Calculated properties

r2SCAN+rVV10 gives a free-standing HfO2 slab (parent phase: monoclinic P21/c, orientation: (-111), cation layers: 6) (bare, doped with 1 Ba for Hf and 1 O vacancy per 44 Å² cell, dopants in the middle layers) (remark: not checked against measurements) a ⟨ECoN⟩ of Ba of 6.7, an average Ba bond length of 2.577 Å, an average q_Bader(Ba) of 1.55 e, a nearest oxygen vacancy–barium distance of 1.37 Å and an average bond vector change in regions remote from the dopants of 0.02 Å.